Formula & Space group & Case & Method & Remark & Result \\
\hline
KLa2NbO6 & C2/m & +2% biaxial strain in the (001) plane, other dimensions held & DFT-HSE06 & without LO-TO splitting & maximum zone-center phonon frequency (no LO-TO splitting) 799 cm⁻¹ \\
ZnInGaHfN4 & Pm, No. 6 & - & SCAN+rVV10 & doubtful & hole effective mass mh* harmonically averaged over directions 0.400 m0 \\